* intermetallic Ba₂Hg (I4/mmm, #139), gallium atom occupying a mercury lattice site, substitution level 1/9: N12 N(E) within ~0.4 eV of EF 0.973 states/eV per atom
* intermetallic Mn₅Os (P1, #1): r²SCAN+rVV10 N(E) within ~0.4 eV of EF 1.235 states/eV per atom
* platinum silicide (Pt₃Si) (Pnma, #62): WC N(E) within ~0.4 eV of EF 0.321 states/eV per atom
* Cu₄Ca₂GeAs₃ (C222, #21), lead atom occupying an arsenic lattice site (4-fold site), substitution level 1/9: DFT-HSE06 N(E) within ~0.4 eV of EF 0.201 states/eV per atom
* intermetallic Mg₁₄MnBi (P6̄m2, #187): DFT-HSE06 N(E) within ~0.4 eV of EF 0.388 states/eV per atom, spin polarization near the Fermi level -6.09 %, largest single-site spin moment (m_max) 4.622 μ_B
* intermetallic Ba₂Pd₄InSn₃ (P4̄m2, #115): DFT-HSE06 N(E) within ~0.4 eV of EF 0.499 states/eV per atom
* Zr₅Ge₃N (P6₃/mcm, #193), carbon atom occupying a nitrogen lattice site, substitution level 1/4: r²SCAN+SOC N(E) within ~0.4 eV of EF 0.445 states/eV per atom
* intermetallic Mg₁₄CrGa (P6̄m2, #187), neutral magnesium vacancy (next to 2 Ga and 10 Mg), 32-atom supercell: HSE03 N(E) within ~0.4 eV of EF 0.355 states/eV per atom, spin polarization near the Fermi level -5.58 %, largest single-site spin moment (m_max) 4.334 μ_B
* calcium magnesium titanium oxide (CaMgTi₄O₈) (Amm2, #38): DFT-r2SCAN (remark: doubtful: the average over energy may be far from the value at the Fermi level itself, and can even change the other way) N(E) within ~0.4 eV of EF 0.424 states/eV per atom
* barium arsenide (Ba₄As) (R3̄m, #166): DFT-HSE06 N(E) within ~0.4 eV of EF 0.867 states/eV per atom
* barium scandium hafnium oxide (Ba₃ScHf₂O₉) (P3̄m1, #164), neutral barium vacancy (site 1 of 2), 30-atom supercell: DFT-r2SCAN N(E) within ~0.4 eV of EF 0.795 states/eV per atom
* intermetallic ZrNbV₄ (F4̄3m, #216), scandium atom occupying a zirconium lattice site, substitution level 1/4: DFT-HSE06 N(E) within ~0.4 eV of EF 1.286 states/eV per atom
* ZrPd6Zn (P4/mmm), neutral O interstitial, 32-atom cell: DFT-PBEsol N(E) within ~0.4 eV of EF 0.583 states/eV per atom
* Ti6Co7Al16 (Fm-3m), neutral Co-on-Ti antisite, 29-atom cell: DFT-PBEsol N(E) within ~0.4 eV of EF 0.548 states/eV per atom
* intermetallic Fe₂Pt₅Ni₅ (C2/m, #12): DFT-PBEsol N(E) within ~0.4 eV of EF 1.204 states/eV per atom, spin polarization near the Fermi level -30.39 %, largest single-site spin moment (m_max) 2.941 μ_B
* Y8As3PS3 (R-3m), neutral P interstitial, 30-atom cell: DFT-HSE06 N(E) within ~0.4 eV of EF 0.283 states/eV per atom
* intermetallic Mg₂Cu₅Ga₄ (Fmmm, #69), neutral copper vacancy (site 3 of 3), 33-atom supercell: SOGGA N(E) within ~0.4 eV of EF 0.287 states/eV per atom
* Y₃Sb₂Se (P3̄m1, #164), iodine atom occupying a selenium lattice site, substitution level 1/4: DFT-r2SCAN N(E) within ~0.4 eV of EF 0.351 states/eV per atom
* HfTi2Fe3Ir3Ga3 (Imm2): OFR2 N(E) within ~0.4 eV of EF 0.328 states/eV per atom
* intermetallic AuAg₂ (I4/mmm, #139): HSEsol N(E) within ~0.4 eV of EF 0.237 states/eV per atom
* IrPtGe2 (P21/m): r²SCAN+SOC N(E) within ~0.4 eV of EF 0.185 states/eV per atom
* intermetallic Hf₄PdCu (P4/mmm, #123), neutral hydrogen at an interstitial site, 54-atom supercell: MS-PBEl N(E) within ~0.4 eV of EF 0.630 states/eV per atom
* YLaGeSe (R3m, #160), neutral selenium vacancy, 28-atom supercell: DFT-r2SCAN N(E) within ~0.4 eV of EF 0.293 states/eV per atom
* lanthanum ruthenium indium boride (LaRu₂In₂B) (P4/mmm, #123): DFT-HSE06 N(E) within ~0.4 eV of EF 0.293 states/eV per atom